monoclinic Ag2CdGeSe2Te2 (C2, No. 5) by evGW0@r²SCAN => calculated minimum direct energy gap 0.598 eV
orthorhombic Ba4Pd4Te3Se (Imm2, No. 44) by PET-OMat-S (machine-learned potential) (remark: without LO-TO splitting) => maximum zone-center phonon frequency (no LO-TO splitting) 151 cm-1